DFT results

rhombohedral Mn3FeO8 (space group R-3m, rhombohedral); r2SCAN+U+rVV10 shifted to the HSE06 gap; long-wavelength refractive index: 2.52; electronic dielectric constant: 6.35; refractive index at 589 nm: 2.69; Δn(λ → ∞): 0.528; optical birefringence at 589 nm: 0.609; reciprocal dispersive power: 11
triclinic Li4NiSi2O7 (space group P1, triclinic); r2SCAN+U shifted to the HSE06 gap; long-wavelength refractive index: 1.65; electronic dielectric constant: 2.72; refractive index at 589 nm: 1.67; Δn(λ → ∞): 0.021; optical birefringence at 589 nm: 0.023; reciprocal dispersive power: 54
Ba6AsSe3S2 (space group C2/m); r2SCAN+rVV10 shifted to the HSE06 gap; long-wavelength refractive index: 2.29; electronic dielectric constant: 5.24; refractive index at 589 nm: 2.42; Δn(λ → ∞): 0.045; optical birefringence at 589 nm: 0.178; direct absorption onset at α = 1 μm⁻¹: 1.21 eV
BiTaO4 (space group Pnc2); r2SCAN shifted to the HSE06 gap; long-wavelength refractive index: 2.27; electronic dielectric constant: 5.15; refractive index at 589 nm: 2.34; Δn(λ → ∞): 0.207; optical birefringence at 589 nm: 0.237; reciprocal dispersive power: 24
hexagonal W2MoTe4Se2 (space group P-6m2, hexagonal); r2SCAN+rVV10 shifted to the HSE06 gap; long-wavelength refractive index: 3.74; electronic dielectric constant: 14.0; refractive index at 589 nm: 4.33; Δn(λ → ∞): 0.832; optical birefringence at 589 nm: 0.956; direct absorption onset at α = 1 μm⁻¹: 1.37 eV
monoclinic NpSbBr6 (space group C2, monoclinic); r2SCAN+rVV10 shifted to the HSE06 gap; long-wavelength refractive index: 2.05; electronic dielectric constant: 4.19; refractive index at 589 nm: 2.13; Δn(λ → ∞): 0.076; optical birefringence at 589 nm: 0.091; reciprocal dispersive power: 18
monoclinic KNaNbF6 (space group C2/c, monoclinic); r2SCAN shifted to the HSE06 gap; long-wavelength refractive index: 1.42; electronic dielectric constant: 2.01; refractive index at 589 nm: 1.43; Δn(λ → ∞): 0.015; optical birefringence at 589 nm: 0.020; direct absorption onset at α = 1 μm⁻¹: 2.43 eV
tetragonal Rb5Nb3OF18 (space group I4cm, tetragonal); r2SCAN shifted to the HSE06 gap; long-wavelength refractive index: 1.53; electronic dielectric constant: 2.33; refractive index at 589 nm: 1.54; Δn(λ → ∞): 0.036; optical birefringence at 589 nm: 0.040; reciprocal dispersive power: 59
cubic KNaTlSb (space group F-43m, cubic); r2SCAN+rVV10 shifted to the HSE06 gap; long-wavelength refractive index: 3.86; electronic dielectric constant: 14.9; refractive index at 589 nm: 3.82; direct absorption onset at α = 1 μm⁻¹: 1.34 eV; calculated absorption threshold measured from the band-gap energy: 1.01 eV; direct absorption onset at α = 10 μm⁻¹: 1.44 eV
monoclinic C13H9Cu2N3O4 (space group Pc, monoclinic); r2SCAN+rVV10 shifted to the HSE06 gap; long-wavelength refractive index: 1.87; electronic dielectric constant: 3.50; refractive index at 589 nm: 1.95; Δn(λ → ∞): 0.162; optical birefringence at 589 nm: 0.187; reciprocal dispersive power: 12
monoclinic Gd3YFe4O12 (space group Pm, monoclinic); r2SCAN+U shifted to the HSE06 gap; long-wavelength refractive index: 2.21; electronic dielectric constant: 4.89; refractive index at 589 nm: 2.30; Δn(λ → ∞): 0.041; optical birefringence at 589 nm: 0.048; reciprocal dispersive power: 19
triclinic MgMn3TiO8 (space group P1, triclinic); r2SCAN+U shifted to the HSE06 gap; long-wavelength refractive index: 2.16; electronic dielectric constant: 4.66; refractive index at 589 nm: 2.26; Δn(λ → ∞): 0.191; optical birefringence at 589 nm: 0.217; direct absorption onset at α = 1 μm⁻¹: 2.67 eV
monoclinic Ca5MgTe6 (space group C2/m, monoclinic); r2SCAN+rVV10 shifted to the HSE06 gap; long-wavelength refractive index: 2.49; electronic dielectric constant: 6.20; refractive index at 589 nm: 2.69; Δn(λ → ∞): 0.001; optical birefringence at 589 nm: 0.003; direct absorption onset at α = 1 μm⁻¹: 3.04 eV
monoclinic NH4Y(C2O4)(SO4)·H2O (space group P21/c, monoclinic); r2SCAN+rVV10 shifted to the HSE06 gap; long-wavelength refractive index: 1.65; electronic dielectric constant: 2.71; refractive index at 589 nm: 1.66; Δn(λ → ∞): 0.033; optical birefringence at 589 nm: 0.038; reciprocal dispersive power: 58
triclinic LiBr7 (space group P-1, triclinic); r2SCAN+rVV10 shifted to the HSE06 gap; long-wavelength refractive index: 2.47; electronic dielectric constant: 6.08; refractive index at 589 nm: 2.88; Δn(λ → ∞): 1.291; optical birefringence at 589 nm: 1.852; direct absorption onset at α = 1 μm⁻¹: 2.55 eV
CaFe2O4-type MgAl2O4; r2SCAN shifted to the HSE06 gap; long-wavelength refractive index: 1.72; electronic dielectric constant: 2.95; refractive index at 589 nm: 1.73; Δn(λ → ∞): 0.008; optical birefringence at 589 nm: 0.008; reciprocal dispersive power: 84 [measured: MgAl2O4 (Fd-3m): electronic permittivity 3 (from n squared); MgAl2O4 (spinel, Fd-3m): refractive index 1.715 (typical value, natural gem)]
LaIrF6 (space group P-31c); r2SCAN shifted to the HSE06 gap; long-wavelength refractive index: 1.60; electronic dielectric constant: 2.56; refractive index at 589 nm: 1.62; Δn(λ → ∞): 0.026; optical birefringence at 589 nm: 0.028; reciprocal dispersive power: 54
tetragonal FrZnF4 (space group I4/mcm, tetragonal); r2SCAN shifted to the HSE06 gap; long-wavelength refractive index: 2.12; electronic dielectric constant: 4.48; refractive index at 589 nm: 3.66; Δn(λ → ∞): 0.021; optical birefringence at 589 nm: 0.218; direct absorption onset at α = 1 μm⁻¹: 1.92 eV
K2GeF6 (space group P63mc); r2SCAN shifted to the HSE06 gap; long-wavelength refractive index: 1.41; electronic dielectric constant: 1.99; refractive index at 589 nm: 1.42; Δn(λ → ∞): 0.005; optical birefringence at 589 nm: 0.005; reciprocal dispersive power: 120 [measured: K2GeF6 (hexagonal): refractive index 1.383 (at 589 nm, in the basal plane)]
hexagonal K3Mo2O6F3 (space group P63/mmc, hexagonal); r2SCAN shifted to the HSE06 gap; long-wavelength refractive index: 1.77; electronic dielectric constant: 3.12; refractive index at 589 nm: 1.80; Δn(λ → ∞): 0.227; optical birefringence at 589 nm: 0.252; reciprocal dispersive power: 32
HgSe (space group Pnma); r2SCAN+rVV10 shifted to the HSE06 gap; long-wavelength refractive index: 3.13; electronic dielectric constant: 9.80; refractive index at 589 nm: 3.42; Δn(λ → ∞): 0.638; optical birefringence at 589 nm: 0.097; direct absorption onset at α = 1 μm⁻¹: 0.79 eV [measured: HgSe (F-43m): refractive index 3.46 (at 589 nm), electronic permittivity 14 (2.4e+18 carriers per cm³, at 16300 nm, lattice part, derived from reflection minimum and measured electron mass, plasma reflection minimum)]
double perovskite He2CaZrF6; r2SCAN shifted to the HSE06 gap; long-wavelength refractive index: 1.38; electronic dielectric constant: 1.92; refractive index at 589 nm: 1.39; reciprocal dispersive power: 84; direct absorption onset at α = 1 μm⁻¹: 9.39 eV; calculated absorption threshold measured from the band-gap energy: 0.14 eV
tetragonal KSb4F13 (space group I4/m, tetragonal); r2SCAN+rVV10 shifted to the HSE06 gap; long-wavelength refractive index: 1.68; electronic dielectric constant: 2.81; refractive index at 589 nm: 1.70; Δn(λ → ∞): 0.016; optical birefringence at 589 nm: 0.018; reciprocal dispersive power: 39
triclinic V(SO4)2 (space group P1, triclinic); r2SCAN+U shifted to the HSE06 gap; long-wavelength refractive index: 1.90; electronic dielectric constant: 3.60; refractive index at 589 nm: 2.02; Δn(λ → ∞): 0.167; optical birefringence at 589 nm: 0.226; direct absorption onset at α = 1 μm⁻¹: 2.43 eV
tetragonal LiAuGa2S4 (space group I-4, tetragonal); r2SCAN shifted to the HSE06 gap; long-wavelength refractive index: 2.43; electronic dielectric constant: 5.92; refractive index at 589 nm: 2.60; Δn(λ → ∞): 0.047; optical birefringence at 589 nm: 0.057; direct absorption onset at α = 1 μm⁻¹: 2.60 eV
tetragonal CuAsO4 (space group I41md, tetragonal); r2SCAN shifted to the HSE06 gap; long-wavelength refractive index: 2.79; electronic dielectric constant: 7.76; refractive index at 589 nm: 3.55; Δn(λ → ∞): 0.051; optical birefringence at 589 nm: 0.963; direct absorption onset at α = 1 μm⁻¹: 2.03 eV
trigonal RbLiCrO4 (space group P31c, trigonal); r2SCAN shifted to the HSE06 gap; long-wavelength refractive index: 1.82; electronic dielectric constant: 3.32; refractive index at 589 nm: 1.88; Δn(λ → ∞): 0.001; optical birefringence at 589 nm: 0.006; reciprocal dispersive power: 19
monoclinic Ta2O5 (space group Cm, monoclinic); r2SCAN shifted to the HSE06 gap; long-wavelength refractive index: 2.12; electronic dielectric constant: 4.50; refractive index at 589 nm: 2.18; Δn(λ → ∞): 0.143; optical birefringence at 589 nm: 0.160; reciprocal dispersive power: 29 [measured: Ta2O5 (phase not stated): refractive index 2.28 (at 400 nm), electronic permittivity 4.8]
FrPH4 (space group Cmcm); r2SCAN shifted to the HSE06 gap; long-wavelength refractive index: 1.69; electronic dielectric constant: 2.86; refractive index at 589 nm: 1.75; Δn(λ → ∞): 0.077; optical birefringence at 589 nm: 0.121; reciprocal dispersive power: 14
Sr2GeTe2S2 (space group P21/m); r2SCAN+rVV10 shifted to the HSE06 gap; long-wavelength refractive index: 2.60; electronic dielectric constant: 6.77; refractive index at 589 nm: 3.01; Δn(λ → ∞): 0.369; optical birefringence at 589 nm: 0.903; direct absorption onset at α = 1 μm⁻¹: 1.95 eV
rhombohedral NaTlBr2 (space group R-3m, rhombohedral); r2SCAN+rVV10 shifted to the HSE06 gap; long-wavelength refractive index: 1.98; electronic dielectric constant: 3.93; refractive index at 589 nm: 2.06; Δn(λ → ∞): 0.073; optical birefringence at 589 nm: 0.087; reciprocal dispersive power: 19
orthorhombic Rb2HgPb (space group Cmcm, orthorhombic); r2SCAN shifted to the HSE06 gap + SOC; long-wavelength refractive index: 3.59; electronic dielectric constant: 12.9; refractive index at 589 nm: 3.02; Δn(λ → ∞): 0.842; optical birefringence at 589 nm: 1.571; direct absorption onset at α = 1 μm⁻¹: 0.74 eV